We ran r2SCANh on SiAsS (space group P-1) and found that its magnetic moment is 0.00 μB/atom.